monoclinic NiTa2Se6 (C2/m), two-dimensional crystal, 2-layer | r2SCAN+rVV10 | density of states within about 0.2 eV of the Fermi level 0.168 states/eV per atom
trigonal PdNiCuIn2 (11-20) surface (P3m1), 6.4 Å thick | DFT (r2SCAN) | density of states within about 0.2 eV of the Fermi level 0.569 states/eV per atom